DFT results

Compound  Case  Theory  Remark  Result
Ir(111)-(2×2) with 0.25 ML of O in fcc sites  Hf atom (bonded to 3 N and 5 C, and to O of the surface) of intact adsorbed HfCp(NMe2)3, 0.98 nm⁻² coverage  RPBE ΔSCF on r2SCAN+rVV10 geometries  its lab check passed, but had no case like this; its calibration, in a metal, may not carry over; less sure for a transition metal in a compound  Hf 4f7/2 core-electron binding energy (CEBE) from EF on a scale anchored to one measured line 15.41 eV
Si(100)-(2×1), with one H on each dimer atom  Hf atom (in C9H17HfN2; bonded to 2 N and 5 C, and to Si of the surface) of the adsorbed product of the step Si-H* + HfCp(NMe2)3 → Si-Hf(C5H5)(NMe2)2* + HNMe2, coverage 0.85 per nm²  r2SCAN ΔSCF on r2SCAN+rVV10 geometries  its lab check passed, but had no case like this; its calibration, in a metal, may not carry over; the product may have lower forms; less sure for a transition metal in a compound  binding energy Eb of the hafnium 4f7/2 level with respect to the vacuum level of the surface without adsorbates (calibrated to one measured line) 20.35 eV
pristine (0001) facet of α-phase Al₂O₃  Hf atom (bonded to 4 Cl, and to 3 O of the surface) of intact adsorbed HfCl4, 0.73 nm⁻² coverage  r2SCAN ΔSCF on r2SCAN+rVV10 geometries  its lab check passed, but had no case like this; its calibration, in a metal, may not carry over; at best metastable, as a reacted form is lower; less sure for a transition metal in a compound  binding energy Eb of the hafnium 4f7/2 level with respect to the vacuum level of the surface without adsorbates (calibrated to one measured line) 22.85 eV
hydroxylated monoclinic HfO2(-111), with 2.3 terminal OH and 2.3 bridging OH per nm²  Hf atom (in C8H20HfN2; bonded to 2 N, and to 4 O of the surface) of the adsorbed product of the step O-H* + O-Hf(NEt2)3* → (O)2Hf(NEt2)2* + HNEt2 (earlier: Hf(NEt2)4 binds at O-H and loses NEt2 as HNEt2), coverage 0.76 per nm²  HSE06 ΔSCF on r2SCAN+rVV10 geometries  its lab check passed, but had no case like this; its calibration, in a metal, may not carry over; the product may have lower forms; less sure for a transition metal in a compound  binding energy Eb of the hafnium 4f7/2 level with respect to the vacuum level of the surface without adsorbates (calibrated to one measured line) 20.31 eV
α-cristobalite SiO₂(101) slab with single (Q3) silanols at a coverage of 4.9 nm⁻²  Hf atom (in a molecule with no bond to the surface; bonded to 4 N) of intact adsorbed Hf(NEtMe)4, 0.61 nm⁻² coverage  r2SCAN ΔSCF on r2SCAN+rVV10 geometries  its lab check passed, but had no case like this; its calibration, in a metal, may not carry over; at best metastable, as a reacted form is lower; less sure for a transition metal in a compound  binding energy Eb of the hafnium 4f7/2 level with respect to the vacuum level of the surface without adsorbates (calibrated to one measured line) 20.37 eV
La₂O₃(0001) (hexagonal, hydroxylated, 10.0 OH/nm²)  Hf atom (in C4H12HfN2; bonded to 2 N, and to 3 O of the surface) of the adsorbed product of the step O-H* + O-Hf(NMe2)3* → (O)2Hf(NMe2)2* + HNMe2 (earlier: Hf(NMe2)4 binds at O-H and loses NMe2 as HNMe2), 0.83 nm⁻² coverage  r2SCAN ΔSCF on r2SCAN+rVV10 geometries  its lab check passed, but had no case like this; one of several forms of this termination; the surface is metastable, as it has a lower form; its calibration, in a metal, may not carry over; the product may have lower forms; a little less sure, as it converged slowly; less sure for a transition metal in a compound  binding energy Eb of the hafnium 4f7/2 level with respect to the vacuum level of the surface without adsorbates (calibrated to one measured line) 18.47 eV
bare bixbyite In2O3(111)  Hf atom (in Cl3Hf; bonded to 3 Cl, and to 2 O of the surface) of the adsorbed product of the step HfCl4 → HfCl3* + Cl*, coverage 0.56 per nm²  PBEsol ΔSCF on r2SCAN+rVV10 geometries  its lab check passed, but had no case like this; its calibration, in a metal, may not carry over; the product may have lower forms; less sure for a transition metal in a compound  binding energy Eb of the hafnium 4f7/2 level with respect to the vacuum level of the surface without adsorbates (calibrated to one measured line) 21.29 eV
pristine rhodium (111) substrate  Hf atom (bonded to 4 N, and to 3 Rh of the surface) of intact adsorbed Hf(NMe2)4, 1.01 nm⁻² coverage  RPBE ΔSCF on r2SCAN+rVV10 geometries  its lab check passed, but had no case like this; its calibration, in a metal, may not carry over; less sure for a transition metal in a compound  Hf 4f7/2 core-electron binding energy (CEBE) from EF on a scale anchored to one measured line 15.03 eV